Computed values

With PBE, we obtain for Cr1 O6 Re1 Sr2 in No. 225 (remark: doubtful) a density of states within about 0.2 eV of the Fermi level of 0.254 states/eV per atom, a spin polarisation near the Fermi level of -99.95 % and a largest spin moment on one atom of 2.330 μB.
Calculations on Hf1 Pt2 S6 in No. 12 with PBE+D3(BJ) yield a calculated band gap of 0.77 eV.
Calculations on Hf1 In1 Zr1 in No. 46 with PBE (remark: doubtful: it includes the strain energy of another functional's geometry) yield a formation energy of -0.04 eV per atom.
Calculations on Cd4 S3 Sn1 Te2 in No. 107 with revPBE yield a density of states within about 0.2 eV of the Fermi level of 0.162 states/eV per atom.